Simulation summary

tetragonal lithium cobalt(II) phosphate (space group I-4) was studied in WC (remark: doubtful: it includes the strain energy of another functional's geometry), where its formation energy equals -1.84 eV per atom.
Within PET-OMat-S (machine-learned potential), orthorhombic GeSi5 (space group Imm2) is found to have a formation energy of 0.01 eV per atom.
tetragonal ReCaSrBaS6 (space group I-4) was studied in DFT-PBE, where its formation energy equals -1.26 eV per atom.
Within SCAN, monoclinic MnSbSe2I (space group C2/m) (remark: doubtful: it includes the strain energy of another functional's geometry) is found to have a formation energy of -0.56 eV per atom.
TaMo3S5Se3 (space group P3m1) was studied in rev-vdW-DF2, where its formation energy equals -0.93 eV per atom.
Within DFT-PBEsol, monoclinic Nb2TaHf2CN4 (space group Cm) is found to have a formation energy of -1.39 eV per atom.
Within PET-MAD-S 1.6 (machine-learned potential), orthorhombic Sc2AlN3 (space group Immm) is found to have a formation energy of -1.89 eV per atom.
monoclinic barium bismuth oxide (space group C2/m) was studied in MACE-MPA-0 (machine-learned potential), where its formation energy equals -1.98 eV per atom.
hexagonal Pt2Si3 (space group P6_3/mmc) was studied in PET-OMAD-S (machine-learned potential), where its formation energy equals -0.58 eV per atom.
rhombohedral InGdN2 (space group R-3m) was studied in PET-OMat-S (machine-learned potential), where its formation energy equals -0.71 eV per atom.
SnGeO4 (space group Cmmm) was studied in DFT (LDA) (remark: doubtful: it includes the strain energy of another functional's geometry), where its formation energy equals -2.04 eV per atom.
orthorhombic Sn3MoO8 (space group Cmmm) was studied in DFT-PBE (remark: doubtful: it includes the strain energy of another functional's geometry), where its formation energy equals -1.68 eV per atom.